Calculated properties

r2SCAN meta-GGA run on amorphous InGaZnO4, In atom (neighbours O at 2.04, 2.06, 2.13, 2.19 and 2.20 Å; nearest metal Ga at 2.85 Å; 7.24 Å from the defect) at an O vacancy holding one H (charge 0; as H on metal; the missing O was bonded to 1 In, 1 Ga and 2 Zn; nearest metals Zn at 2.0 Å, Zn at 2.0 Å, Ga at 2.5 Å, In at 2.6 Å and Ga at 3.3 Å) (remark: a learned potential made the glass; this form is never the stable one in HSE06) finished: local s spin magnetization inside the PAW sphere = 0.002 electrons, on-site p spin magnetisation within the PAW radius = 0.001 electrons, local d spin magnetization in the PAW sphere = 0.001 electrons